Computed values

## clean (100) surface of TiN, reaction SiMe3(NMe2) → C5H14NSi* + H* (by C-H scission, on the surface's metal atoms; SiMe3(NMe2) = (dimethylamino)trimethylsilane), at a gas pressure of 10 Pa, in a 1.16 nm² simulation cell
transition-state theory on optB88-vdW//r2SCAN+rVV10 results
remark: r2SCAN+rVV10 missed its lab check on sticking probabilities; assumes that the H is carried off
log10 of the site-normalized net reaction rate in s⁻¹ at 150 °C, with competing channels neglected: -6.9
log10 of the site-normalized net reaction rate in s⁻¹ at 250 °C, with competing channels neglected: -6.1
log10 of the site-normalized net reaction rate in s⁻¹ at 350 °C, with competing channels neglected: -5.6
log10 of the site-normalized net reaction rate in s⁻¹ at 450 °C, with competing channels neglected: -5.2

## amorphous Si₃N₄ with surface densities of 4.3 NH₂ and 4.3 NH per nm², reaction N-H* + Mo(NMe2)4 → N-Mo(NMe2)3* + HNMe2 (Mo(NMe2)4 = tetrakis(dimethylamido)molybdenum) at a full inhibitor layer of acetylacetone (enol) (bound by Hacac + NH2* → C5H7O2* + NH3; 3.4 per nm²), less one molecule per cell,, at a gas pressure of 10 Pa, in a 1.16 nm² simulation cell
transition-state theory on HSE06-D3(BJ)//r2SCAN+rVV10 results
remark: not checked against measurements; its edge-sharing tetrahedra may be unusually reactive; its electronic state is in doubt; one patch of a glass that a learned potential made; the slab has a lower form; with estimated vibrations
log10 of the site-normalized net reaction rate in s⁻¹ at 150 °C, with competing channels neglected: -38.1
log10 of the site-normalized net reaction rate in s⁻¹ at 250 °C, with competing channels neglected: -31.4
log10 of the site-normalized net reaction rate in s⁻¹ at 350 °C, with competing channels neglected: -26.8

## bare Cu(111), reaction [C6H13S]* + Hf(NMe2)4 → NMe2* + [C6H13S]Hf(NMe2)3 (Hf(NMe2)4 = tetrakis(dimethylamido)hafnium) at a full inhibitor layer of hexanethiol (bound by HexSH → C6H13S* + ½ H2; 6.1 per nm²), less one molecule per cell,, 1.48 nm² cell, gas at 10 Pa
transition-state theory on optB88-vdW//r2SCAN+rVV10 results
remark: not checked against measurements; from a constrained structure, not a true saddle; the final products' energy is unknown; with estimated vibrations
log10 of the site-normalized net reaction rate in s⁻¹ at 150 °C, with competing channels neglected: -67.2
log10 of the site-normalized net reaction rate in s⁻¹ at 250 °C, with competing channels neglected: -55.4
log10 of the site-normalized net reaction rate in s⁻¹ at 350 °C, with competing channels neglected: -47.3

## amorphous TiO₂ surface bearing 4.1 OH groups per nm², reaction [C4H12NSi]* + Ru(tmm)(CO)3 → [C4H12NSi]Ru(tmm)(CO)2* + CO (Ru(tmm)(CO)3 = tricarbonyl(trimethylenemethane)ruthenium) at a full inhibitor layer of bis(dimethylamino)dimethylsilane (bound by SiMe2(NMe2)2 + H* → SiC4H12N* + C2H7N; 2.0 per nm²), less one molecule per cell,, at a gas pressure of 10 Pa, in a 1.46 nm² simulation cell
transition-state theory on r2SCAN+rVV10 results
remark: not checked against measurements; an unconfirmed saddle; one patch of a glass that a learned potential made; with estimated vibrations
log10 of the site-normalized net reaction rate in s⁻¹ at 150 °C, with competing channels neglected: -19.2
log10 of the site-normalized net reaction rate in s⁻¹ at 250 °C, with competing channels neglected: -15.7
log10 of the site-normalized net reaction rate in s⁻¹ at 350 °C, with competing channels neglected: -13.3

## Si(100) (2×1) reconstructed surface with every dimer atom capped by one H, reaction Si-H* + Ru(C6H6)(chd) → Si-Ru(chd)(C6H6·H)* (Ru(C6H6)(chd) = (benzene)(1,3-cyclohexadiene)ruthenium), at a gas pressure of 10 Pa, in a 1.18 nm² simulation cell
transition-state theory on r2SCAN+rVV10 results
remark: this method missed its lab check on sticking probabilities; a higher saddle may lie on the way; a lower path may exist; an unconfirmed saddle; the product can fall back, so it assumes a further step that takes 1 s
log10 of the site-normalized net reaction rate in s⁻¹ at 150 °C, with competing channels neglected: -10.0
log10 of the site-normalized net reaction rate in s⁻¹ at 250 °C, with competing channels neglected: -11.0
log10 of the site-normalized net reaction rate in s⁻¹ at 350 °C, with competing channels neglected: -11.6
log10 of the site-normalized net reaction rate in s⁻¹ at 450 °C, with competing channels neglected: -12.1

## bare W(110) slab, reaction [S]* + Ta(NtBu)(NMe2)3 → NMe2* + [S]Ta(NtBu)(NMe2)2* (Ta(NtBu)(NMe2)3 = (tert-butylimido)tris(dimethylamido)tantalum) at a full inhibitor layer of butanethiol (bound by BuSH → C4H9* + S* + ½ H2; 2.7 per nm²), at a gas pressure of 10 Pa, in a 1.48 nm² simulation cell
transition-state theory on optB88-vdW//r2SCAN+rVV10 results
remark: not checked against measurements; from a constrained structure, not a true saddle; the product can fall back, so it assumes a further step that takes 1 s; the separated products may be too high; with estimated vibrations
log10 of the site-normalized net reaction rate in s⁻¹ at 150 °C, with competing channels neglected: -17.0
log10 of the site-normalized net reaction rate in s⁻¹ at 250 °C, with competing channels neglected: -17.4
log10 of the site-normalized net reaction rate in s⁻¹ at 350 °C, with competing channels neglected: -17.6

## amorphous Ta₂O₅ surface bearing 4.7 OH groups per nm², reaction Hf(NMe2)4 → HfC8H24N4(H2)* (in which the surface's O-H bond parts, with what it took from the surface in brackets; Hf(NMe2)4 = tetrakis(dimethylamido)hafnium) at a full inhibitor layer of trimethoxy(propyl)silane (bound by Si(nPr)(OMe)3 + H* → SiC5H13O2* + CH4O; 1.6 per nm²), less one molecule per cell,, at a gas pressure of 10 Pa, in a 1.27 nm² simulation cell
transition-state theory on optB88-vdW//r2SCAN+rVV10 results
remark: not checked against measurements; one patch of a glass that a learned potential made; the product can fall back, so it assumes a further step that takes 1 s; the slab has a lower form; with estimated vibrations
log10 of the site-normalized net reaction rate in s⁻¹ at 150 °C, with competing channels neglected: 0.1
log10 of the site-normalized net reaction rate in s⁻¹ at 250 °C, with competing channels neglected: -3.7
log10 of the site-normalized net reaction rate in s⁻¹ at 350 °C, with competing channels neglected: -6.3

## amorphous SiO₂ surface bearing 4.1 OH groups per nm², reaction O-H* + RuO4 → O-RuO3(OH)* at a full inhibitor layer of butanoic acid (bound by nPrCOOH + OH* → C4H7O2* + H2O; 3.4 per nm²), at a gas pressure of 10 Pa, in a 1.45 nm² simulation cell
transition-state theory on HSE06-D3(BJ)//r2SCAN+rVV10 results
remark: not checked against measurements; an unconfirmed saddle; its electronic state is in doubt; one patch of a glass that a learned potential made; the product can fall back, so it assumes a further step that takes 1 s; the slab has a lower form; with estimated vibrations
log10 of the site-normalized net reaction rate in s⁻¹ at 150 °C, with competing channels neglected: -31.7
log10 of the site-normalized net reaction rate in s⁻¹ at 250 °C, with competing channels neglected: -27.9
log10 of the site-normalized net reaction rate in s⁻¹ at 350 °C, with competing channels neglected: -25.4

## amorphous Al₂O₃ surface bearing 7.2 OH groups per nm², reaction O-[C3H7Cl2Si]* + MoO2Cl2 → O-MoOCl2(O[C3H7Cl2Si])* at a full inhibitor layer of trichloro(propyl)silane (bound by Si(nPr)Cl3 + H* → SiC3H7Cl2* + HCl; 2.7 per nm²), less one molecule per cell,, at a gas pressure of 10 Pa, in a 1.11 nm² simulation cell
transition-state theory on rev-vdW-DF2//r2SCAN+rVV10 results
remark: not checked against measurements; from a constrained structure, not a true saddle; one patch of a glass that a learned potential made; the product can fall back, so it assumes a further step that takes 1 s; the slab has a lower form; with estimated vibrations
log10 of the site-normalized net reaction rate in s⁻¹ at 250 °C, with competing channels neglected: -7.3
log10 of the site-normalized net reaction rate in s⁻¹ at 400 °C, with competing channels neglected: -8.9
log10 of the site-normalized net reaction rate in s⁻¹ at 550 °C, with competing channels neglected: -9.9

## AlN(0001) surface terminated by NH₂ on three quarters of the top Al and by NH₃ on the remaining quarter, reaction NH2* + AcOH → OAc* + NH3 (AcOH = acetic acid), at a gas pressure of 10 Pa, in a 1.00 nm² simulation cell
transition-state theory on ωB97M-V//r2SCAN+rVV10 results
remark: r2SCAN+rVV10 missed its lab check on sticking probabilities; a lower path may exist; the polar slab has an unscreened field; with estimated vibrations
log10 of the site-normalized net reaction rate in s⁻¹ at 150 °C, with competing channels neglected: -27.0
log10 of the site-normalized net reaction rate in s⁻¹ at 250 °C, with competing channels neglected: -21.9
log10 of the site-normalized net reaction rate in s⁻¹ at 350 °C, with competing channels neglected: -18.4
log10 of the site-normalized net reaction rate in s⁻¹ at 450 °C, with competing channels neglected: -15.8

## amorphous HfO₂ surface bearing 6.7 OH groups per nm², reaction O-H* + Ru(EtCp)2 → O-Ru(EtCp)* + EtCpH (Ru(EtCp)2 = bis(ethylcyclopentadienyl)ruthenium) at a full inhibitor layer of (dimethylamino)trimethylsilane (bound by SiMe3(NMe2) + H* → SiC3H9* + C2H7N; 2.5 per nm²), less one molecule per cell,, at a gas pressure of 10 Pa, in a 1.19 nm² simulation cell
transition-state theory on rev-vdW-DF2//r2SCAN+rVV10 results
remark: not checked against measurements; from a constrained structure, not a true saddle; one patch of a glass that a learned potential made; with estimated vibrations
log10 of the site-normalized net reaction rate in s⁻¹ at 150 °C, with competing channels neglected: -20.0
log10 of the site-normalized net reaction rate in s⁻¹ at 250 °C, with competing channels neglected: -16.6
log10 of the site-normalized net reaction rate in s⁻¹ at 350 °C, with competing channels neglected: -14.2

## bare Mo(110) slab, reaction MoO2Cl2 → MoO2Cl* + Cl*, at a gas pressure of 10 Pa, in a 1.12 nm² simulation cell
transition-state theory on optB88-vdW//r2SCAN+rVV10 results
remark: r2SCAN+rVV10 missed its lab check on sticking probabilities; a structure isn't fully relaxed; an upper limit; no saddle was found; other bonds change too; the adsorbed molecule has a nearly broken bond
log10 of the site-normalized net reaction rate in s⁻¹ at 150 °C, with competing channels neglected: 4.3
log10 of the site-normalized net reaction rate in s⁻¹ at 250 °C, with competing channels neglected: 4.2
log10 of the site-normalized net reaction rate in s⁻¹ at 350 °C, with competing channels neglected: 4.2
log10 of the site-normalized net reaction rate in s⁻¹ at 450 °C, with competing channels neglected: 4.1

## amorphous Si₂N₂O (1.7 NH₂/nm², 3.4 OH/nm², 3.4 NH/nm²), reaction O-H* + MoOCl4 → O-MoCl4(OH)*, at a gas pressure of 10 Pa, in a 1.18 nm² simulation cell
transition-state theory on rev-vdW-DF2//r2SCAN+rVV10 results
remark: this method missed its lab check on sticking probabilities; a higher saddle may lie on the way; its edge-sharing tetrahedra may be unusually reactive; one patch of a glass that a learned potential made; the product can fall back, so it assumes a further step that takes 1 s; the product is barely a minimum; the slab has a lower form; with estimated vibrations
log10 of the site-normalized net reaction rate in s⁻¹ at 150 °C, with competing channels neglected: -10.6
log10 of the site-normalized net reaction rate in s⁻¹ at 250 °C, with competing channels neglected: -11.4
log10 of the site-normalized net reaction rate in s⁻¹ at 350 °C, with competing channels neglected: -11.9
log10 of the site-normalized net reaction rate in s⁻¹ at 450 °C, with competing channels neglected: -12.3

## GaN(0001) surface terminated by OH on three quarters of the top Ga and by H₂O on the remaining quarter, reaction SiMe3(NMe2) → SiC5H15N(H)* (in which the surface's O-H bond parts, with what it took from the surface in brackets; SiMe3(NMe2) = (dimethylamino)trimethylsilane), at a gas pressure of 10 Pa, in a 1.05 nm² simulation cell
transition-state theory on rev-vdW-DF2//r2SCAN+rVV10 results
remark: this method missed its lab check on sticking probabilities; no saddle was found; the polar slab has an unscreened field; the product can fall back, so it assumes a further step that takes 1 s; the slab has a lower form
log10 of the site-normalized net reaction rate in s⁻¹ at 150 °C, with competing channels neglected: -6.7
log10 of the site-normalized net reaction rate in s⁻¹ at 250 °C, with competing channels neglected: -8.2
log10 of the site-normalized net reaction rate in s⁻¹ at 350 °C, with competing channels neglected: -9.2
log10 of the site-normalized net reaction rate in s⁻¹ at 450 °C, with competing channels neglected: -9.8

## hydrogen-passivated Si₀.₅Ge₀.₅(100)-(2×1) surface with a single H on every dimer atom, reaction SiH3Me → SiH2Me* + H* (opening one of the surface's Si-Ge bonds; SiH3Me = methylsilane), at a gas pressure of 10 Pa, in a 1.22 nm² simulation cell
transition-state theory on ωB97M-V//r2SCAN+rVV10 results
remark: r2SCAN+rVV10 missed its lab check on sticking probabilities; one random arrangement of the alloy; with estimated vibrations
log10 of the site-normalized net reaction rate in s⁻¹ at 150 °C, with competing channels neglected: -19.5
log10 of the site-normalized net reaction rate in s⁻¹ at 250 °C, with competing channels neglected: -15.4
log10 of the site-normalized net reaction rate in s⁻¹ at 350 °C, with competing channels neglected: -12.5
log10 of the site-normalized net reaction rate in s⁻¹ at 450 °C, with competing channels neglected: -10.5

## bare Ru(0001) slab, reaction MoCl5 → MoCl4* + Cl* at a full inhibitor layer of butanethiol (bound by BuSH → C4H9S* + ½ H2; 5.7 per nm²), at a gas pressure of 10 Pa, in a 1.57 nm² simulation cell
transition-state theory on optB88-vdW//r2SCAN+rVV10 results
remark: not checked against measurements; each molecule is taken to wait as the bound ion; from a constrained structure, not a true saddle; its electronic state is in doubt; the adsorbed precursor is ionized, so this holds only at about one per cell; the inhibitors move aside, over an unknown barrier; the top may be a constrained point on the way into the layer; with estimated vibrations
log10 of the site-normalized net reaction rate in s⁻¹ at 250 °C, with competing channels neglected: -13.6
log10 of the site-normalized net reaction rate in s⁻¹ at 400 °C, with competing channels neglected: -10.1
log10 of the site-normalized net reaction rate in s⁻¹ at 550 °C, with competing channels neglected: -8.4

## bare Pt(111) slab, reaction Hf(OtBu)4 → Hf(OtBu)3* + OtBu* (Hf(OtBu)4 = tetrakis(tert-butoxo)hafnium), at a gas pressure of 10 Pa, in a 1.67 nm² simulation cell
transition-state theory on rev-vdW-DF2//r2SCAN+rVV10 results
remark: this method missed its lab check on sticking probabilities; its electronic state is in doubt; the product can fall back, so it assumes a further step that takes 1 s; the saddle may be that of another motion; with estimated vibrations
log10 of the site-normalized net reaction rate in s⁻¹ at 150 °C, with competing channels neglected: 0.0
log10 of the site-normalized net reaction rate in s⁻¹ at 250 °C, with competing channels neglected: -0.2
log10 of the site-normalized net reaction rate in s⁻¹ at 350 °C, with competing channels neglected: -2.6
log10 of the site-normalized net reaction rate in s⁻¹ at 450 °C, with competing channels neglected: -4.8

## Cu₂O(100) with 5.6 bridging OH/nm² (model of native copper oxide), reaction CoCp(CO)2 → C7H4CoO2* + H* (by C-H scission; CoCp(CO)2 = dicarbonyl(cyclopentadienyl)cobalt), at a gas pressure of 10 Pa, in a 1.43 nm² simulation cell
transition-state theory on r2SCAN+rVV10 results
remark: this method missed its lab check on sticking probabilities; a by-product's leaving isn't counted; the product can fall back, so it assumes a further step that takes 1 s; with estimated vibrations
log10 of the site-normalized net reaction rate in s⁻¹ at 150 °C, with competing channels neglected: -6.6
log10 of the site-normalized net reaction rate in s⁻¹ at 250 °C, with competing channels neglected: -5.5
log10 of the site-normalized net reaction rate in s⁻¹ at 350 °C, with competing channels neglected: -5.6
log10 of the site-normalized net reaction rate in s⁻¹ at 450 °C, with competing channels neglected: -6.7

## bare C54-TiSi2(001), reaction Ru(chd)(CO)3 → Ru(chd)(CO)2* + CO* (with further changes of bonds; Ru(chd)(CO)3 = tricarbonyl(1,3-cyclohexadiene)ruthenium), 1.57 nm² cell, gas at 10 Pa
transition-state theory on r2SCAN+rVV10 results
remark: this method missed its lab check on sticking probabilities; includes a rearrangement of the surface; other bonds change too; the adsorbed molecule has a nearly broken bond; the slab has a lower form; with estimated vibrations
log10 of the site-normalized net reaction rate in s⁻¹ at 150 °C, with competing channels neglected: 4.0
log10 of the site-normalized net reaction rate in s⁻¹ at 250 °C, with competing channels neglected: 4.1
log10 of the site-normalized net reaction rate in s⁻¹ at 350 °C, with competing channels neglected: 4.0
log10 of the site-normalized net reaction rate in s⁻¹ at 450 °C, with competing channels neglected: 4.0